First-principles data

Compound	Space group	Functional	E_form [eV/atom]
Ca5Ge2Po2	I4_1/acd	r2SCAN meta-GGA	-1.16